{"compound": "gallium zinc oxide (amorphous, 1 Ga per 1 Zn)", "system": "O atom (neighbours Ga at 1.85 Å (which has 4 O), Ga at 1.89 Å (4 O), Ga at 1.98 Å (3 O); 3.07 Å from the defect) at an O vacancy (charge 0; the missing O was bonded to 1 Ga and 3 Zn; nearest metals Zn at 1.6 Å, Ga at 1.6 Å, Zn at 1.8 Å, Ga at 3.0 Å and Zn at 3.0 Å)", "method": "r2SCAN ΔSCF", "remark": "not checked against measurements; a learned potential made the glass", "EB(O 1s) − ⟨EB(O 1s, defect-free film)⟩ [eV]": 0.35}
{"compound": "amorphous In-Zn oxide (In:Zn = 1:2)", "system": "O atom (of a hydroxyl; neighbours Zn at 1.96 Å (which has 4 O), Zn at 2.18 Å (5 O), In at 2.28 Å (6 O); H at 1.000 Å; 1.0 Å from the defect) at interstitial H (charge -1; as a hydroxyl; nearest metals Zn at 2.5 Å, Zn at 2.7 Å, In at 2.8 Å, Zn at 2.8 Å and In at 3.1 Å)", "method": "LAK ΔSCF on r2SCAN geometries", "remark": "a learned potential made the glass; it may ionize in a larger cell; metals trap two of the electrons, and in HSE06 such forms are almost never as stable as charge +1; includes a lasting rearrangement of the glass; without the cell's charged background, about 0.2 eV higher per unit of positive charge", "EB(O 1s) − ⟨EB(O 1s, defect-free film)⟩ [eV]": 1.34}
{"compound": "indium zinc oxide (amorphous, 5 In per 1 Zn)", "system": "O atom (neighbours In at 2.22 Å (which has 6 O), In at 2.22 Å (5 O), In at 2.25 Å (6 O), In at 2.29 Å (5 O); 2.43 Å from the defect) at an O vacancy (charge +2; the missing O was bonded to 3 In; nearest metals In at 2.3 Å, In at 2.4 Å, In at 2.4 Å, In at 3.2 Å and In at 3.5 Å)", "method": "r2SCAN ΔSCF", "remark": "not checked against measurements; a learned potential made the glass; without the cell's charged background, about 0.2 eV higher per unit of positive charge", "EB(O 1s) − ⟨EB(O 1s, defect-free film)⟩ [eV]": 0.32}
{"compound": "amorphous In-Ga-Zn oxide (In:Ga:Zn = 4:2:3)", "system": "O atom (of those within 4 Å) whose 1s level changes most at an O vacancy (charge +2)", "method": "LAK ΔSCF on r2SCAN geometries", "remark": "not checked against measurements; a learned potential made the glass; without the cell's charged background, about 0.2 eV higher per unit of positive charge; some sites aren't minima in HSE06; some sites include a lasting rearrangement of the glass", "mean O 1s core-level binding-energy shift over 24 sites (relative to the O mean in the defect-free film) [eV]": 0.45, "shift in O 1s core-electron binding energy (ΔCEBE) from the O average of the film without defects, minimum of 24 sites [eV]": -1.02, "O 1s core-level shift (CLS) from the mean O 1s BE of the defect-free film, maximum across 24 sites [eV]": 1.52, "average O 1s chemical shift for oxygen bonded to 2 In, 1 Ga and 1 Zn (5 sites, relative to the mean oxygen binding energy in the defect-free film) [eV]": 0.67, "O 1s core-level shift (CLS) averaged over the 3 sites with 3 In as bonded neighbours and referenced to the mean O binding energy in the defect-free film [eV]": 0.00}
{"compound": "amorphous InGaZnO4 (cooled at 3 K/ps)", "system": "hydroxyl's O at an O vacancy holding two H (charge +2)", "method": "LAK ΔSCF on r2SCAN geometries", "remark": "a learned potential made the glass; without the cell's charged background, about 0.2 eV higher per unit of positive charge; some sites include a lasting rearrangement of the glass", "mean O 1s core-level binding-energy shift over 8 sites (relative to the O mean in the defect-free film) [eV]": 1.53, "shift in O 1s core-electron binding energy (ΔCEBE) from the O average of the film without defects, minimum of 8 sites [eV]": 0.73, "O 1s core-level shift (CLS) from the mean O 1s BE of the defect-free film, maximum across 8 sites [eV]": 2.11}
{"compound": "amorphous In-Zn oxide (In:Zn = 2:1)", "system": "O atom (of those within 4 Å) whose 1s level changes most at interstitial H (charge -1)", "method": "r2SCAN ΔSCF", "remark": "not checked against measurements; a learned potential made the glass; without the cell's charged background, about 0.2 eV higher per unit of positive charge; some sites may ionize in a larger cell; some sites aren't minima in HSE06; some sites include a lasting rearrangement of the glass; most sites probably have a lower form", "ΔBE(O 1s) vs. the defect-free film's O mean, avg. of the 10 sites bonded to 3 In + 1 Zn [eV]": -0.26, "O 1s core-level shift (CLS) averaged over the 4 sites with 4 In as bonded neighbours and referenced to the mean O binding energy in the defect-free film [eV]": -0.11, "ΔBE(O 1s) vs. the defect-free film's O mean, avg. of the 3 sites bonded to 1 In + 2 Zn [eV]": -0.38}
{"compound": "a-In–Ga–Zn–O with cation ratio In:Ga:Zn = 2:1:2", "system": "O atom (of a hydroxyl; neighbours Ga at 1.96 Å (which has 5 O), In at 2.26 Å (6 O), In at 2.26 Å (6 O); H at 1.004 Å; 1.0 Å from the defect) at interstitial H (charge +1; as a hydroxyl; nearest metals Ga at 2.5 Å, Ga at 2.5 Å, Zn at 2.6 Å, In at 2.7 Å and In at 2.7 Å)", "method": "r2SCAN ΔSCF", "remark": "a learned potential made the glass; includes a lasting rearrangement of the glass; without the cell's charged background, about 0.2 eV higher per unit of positive charge", "EB(O 1s) − ⟨EB(O 1s, defect-free film)⟩ [eV]": 1.67}
{"compound": "amorphous In-Zn oxide (In:Zn = 1:1)", "system": "O atom (neighbours Zn at 1.92 Å (which has 4 O), Zn at 2.07 Å (4 O), In at 2.11 Å (5 O), In at 2.43 Å (5 O); 2.37 Å from the defect) at interstitial H (charge -1; as H on metal; nearest metals In at 1.8 Å, In at 1.9 Å, Zn at 2.9 Å, Zn at 3.0 Å and Zn at 3.2 Å)", "method": "LAK ΔSCF on r2SCAN geometries", "remark": "not checked against measurements; a learned potential made the glass; usually not the lowest form at this charge; without the cell's charged background, about 0.2 eV higher per unit of positive charge", "EB(O 1s) − ⟨EB(O 1s, defect-free film)⟩ [eV]": -0.06}